DFT results

compound  space group  system  functional  remark  result
Ba2 Bi2 Zn1  Ibam, no. 72  uniaxial [010] strain of +2.4%, laterally clamped  DFT (r2SCAN)  -  E(ε) − E(0) 3.783 meV per atom; uniaxial stress (tension positive) 1.390 GPa
Bi2 Ge1 N2 O2  P-3m1, no. 164  -  HSEsol  -  optical absorption threshold at 10 per micron 2.814 eV; R at 589 nm 25.46 %; real refractive index (589 nm) 3.033; k at 589 nm 0.109; real refractive index (193 nm) 1.933; k at 193 nm 1.867
Al3 B3 Ga2 P8  P-6m2, no. 187  -  HSEsol  -  theoretical bandgap energy 0.00 eV
carbon dioxide (CO2)  Pnma, no. 62  at a pressure of 3 GPa  rVV10  -  theoretical bandgap energy 6.50 eV
C8H6N2O2Se4  P-1, no. 2  -  r2SCAN+D3(BJ)  -  V/N 13.1 Å³ per atom
Cd4 S3 Se4 Sn3  R3m, no. 160  -  vdW-DF-cx  -  DOS within ~0.4 eV of EF 0.090 states/eV per atom
Co1 F6 Ga1 In1  C2, no. 5  -  DFT (r2SCAN)  doubtful: two programs disagree under PBEsol  largest single-site spin moment (m_max) 2.694 Bohr magnetons
Ag3PO4  P-43n  +1.6% uniaxial strain along [001]  sX-LDA  -  theoretical minimum direct band gap 1.953 eV; 50th-percentile optical transition energy 10.13 eV
Ba1 I4 V1  P2/m, no. 10  -  DSH  -  theoretical bandgap energy 4.48 eV
F3 H6 O3 V1  R3m, no. 160  at a pressure of 3 GPa  DFT-PBEsol  -  V/N 8.3 Å³ per atom
Au2 Cd1 Mn1  Fm-3m, no. 225  -  DFT (r2SCAN)  -  elastic stiffness constant C12 109.7 GPa; elastic stiffness constant C44 56.75 GPa; largest single-site spin moment (m_max) 4.252 Bohr magnetons; Poisson's ratio (Hill) 0.403
Lu2 S1 Te1  P63/mmc, no. 194  -  DFT-PBEsol  without LO-TO splitting  highest optical phonon frequency at Γ 326 cm-1